At the r²SCAN+rVV10 level, perovskite SrTiO3:Nd,Al (4 Nd_Sr + 4 Al_Ti per 8 f.u.) (a single unstressed quasi-random cell) (remark: not checked against measurements) shows an E_form from 0.5 perovskite-type SrTiO3 and 0.5 perovskite-type NdAlO3 of 99.8 meV per formula unit.